First-principles data

Task: estimate the PBE+D3(BJ) result for WMoS3Se in P3m1 (-1.5% biaxial strain in the (0001) plane).
Answer: lowest optical phonon at the zone centre (negative if imaginary) 32.39 cm⁻¹, mean electronic relative permittivity 12.56 and long-wavelength refractive index (mean over directions) 3.544